Calculations on KCu₂(SeO₄)₂(OH)₂ (No. 12) with r2SCAN yield a net magnetic moment of 0.00 μB per atom.

With r²SCAN+U, we obtain for Sr6Ca2Mn3Fe5O24 (P2) a net magnetic moment of 0.57 μB per atom.

Calculations on Li₃Al₂VO₆ (No. 12) with r²SCAN+U yield a net magnetic moment of 0.00 μB per atom.

With r²SCAN+rVV10, we obtain for Rb₂CeAg₂Te₄ (No. 12) a net magnetic moment of 0.00 μB per atom.

With r2SCAN, we obtain for Na₅CoO₂Se (No. 123) a net magnetic moment of 0.00 μB per atom.

Calculations on Cs3Ac3PaS8 (R-3m) with r²SCAN+rVV10 yield a net magnetic moment of 0.07 μB per atom.

With r2SCAN, we obtain for FeRh₄Zn₂Ga (No. 123) a net magnetic moment of 0.57 μB per atom.

With r2SCAN, we obtain for Ag₃AlF₈ (No. 1) a net magnetic moment of 0.00 μB per atom.

With r2SCAN, we obtain for Eu₂Pt₂O₇ pyrochlore a net magnetic moment of 1.09 μB per atom.

With r2SCAN, we obtain for NaLi2RuF6 (R3) a net magnetic moment of 0.10 μB per atom.

With r²SCAN+U, we obtain for CrSnO4 (I-4m2) a net magnetic moment of 0.33 μB per atom.

Calculations on olivine-type Yb₂ZnS₄ with r2SCAN yield a net magnetic moment of 0.00 μB per atom.